{"formula": "RhCl* + * → Rh* + Cl* on Rh(100), with * a surface site", "xc": "rev-vdW-DF2", "Rh-Cl distance in the transition state (breaking bond) [Å]": 2.54, "magnitude of the transition state's imaginary frequency (rigid slab) [cm-1]": 52, "net Bader charge on the adsorbate in the transition state [e]": -0.31, "zero-point correction to the forward barrier [eV]": -0.01}